{"compound": "Fe2 Ni3 Rh1", "space_group": "Cmmm", "method": "r2SCAN + SOC", "magneto-crystalline anisotropy energy density K_MCA [MJ/m³]": 0.12, "magneto-crystalline anisotropy energy E_MCA [meV per magnetic atom]": 0.010, "magnetic anisotropy field H_K [T]": 0.20, "magnetic hardness parameter κ": 0.26, "theoretical maximum energy product [kJ/m³]": 209, "magnetization due to electron spin [T]": 1.52}
{"compound": "Au4 Ca1 Mg2 Sc1", "space_group": "R-3m", "method": "r2SCAN", "remark": "metallic, and in good metals electrons carry most of the heat", "bulk-to-shear modulus ratio": 3.04, "longitudinal wave speed c_L [km/s]": 3.34, "sound velocity v_T (shear mode) [km/s]": 1.60, "average elastic wave velocity v_m [km/s]": 1.80, "θ_Debye [K]": 199, "minimum phonon thermal conductivity [W/m·K]": 0.50}
{"compound": "Pt3Bi2S2", "space_group": "C2/m", "method": "r2SCAN", "average net Bader charge per Pt atom [e]": -0.26, "average net Bader charge per Bi atom [e]": 0.82, "average net Bader charge per S atom [e]": -0.43}
{"compound": "Gd1 O9 Ta3", "space_group": "P-1", "method": "r2SCAN", "electron effective mass m* [mₑ]": 0.68}